Computed values

P-3m1 Ag2F(01-11) on P21/m ZrS3(001) by r²SCAN+rVV10 with HSE06 band edges (remark: this method failed a lab check: a barrier's change between two metals on one substrate) -> Φ_Bn 0.115 eV, Φ_Bp 1.85 eV
Ir(001) on ZnGa2O4(001) (spinel structure) by r²SCAN+rVV10 with HSE06 band edges -> Φ_Bn 1.54 eV